Simulation summary

transition-state theory on rev-vdW-DF2//r²SCAN+rVV10 run on bare Mo(110), reaction [C4H9S]* + AlEt3 → Et* + [C4H9S]AlEt2 (AlEt3 = triethylaluminium) at a full inhibitor layer of butanethiol (bound by BuSH → C4H9S* + ½ H2; 5.9 per nm²), less one molecule per cell,, 1.54 nm² cell, gas at 10 Pa (remark: not checked against measurements; a higher saddle may lie on the way; from a constrained structure, not a true saddle; the separated products may be too high; the top may be a constrained point on the way into the layer; with estimated vibrations) finished: log₁₀ of the net reaction rate per surface site (s⁻¹) at 150 °C, side reactions ignored = -22.4, log₁₀ of the net reaction rate per surface site (s⁻¹) at 250 °C, side reactions ignored = -18.6, log₁₀ of the net reaction rate per surface site (s⁻¹) at 350 °C, side reactions ignored = -16.1
transition-state theory on r²SCAN+rVV10 run on clean Cu(111) surface, reaction [C2H2O2]H* + RuO4 → [C2H2O2]ORuO2(OH)* at a full inhibitor layer of acetic acid (bound by AcOH → C2H3O2* + ½ H2; 6.7 per nm²), cell footprint 1.48 nm², gas pressure set to 10 Pa (remark: not checked against measurements; from a constrained structure, not a true saddle; the adsorbed precursor is ionized, so this holds only at about one per cell; the product can fall back, so it assumes a further step that takes 1 s; with estimated vibrations) finished: log₁₀ of the net reaction rate per surface site (s⁻¹) at 150 °C, side reactions ignored = -0.3, log₁₀ of the net reaction rate per surface site (s⁻¹) at 250 °C, side reactions ignored = -2.8, log₁₀ of the net reaction rate per surface site (s⁻¹) at 350 °C, side reactions ignored = -4.4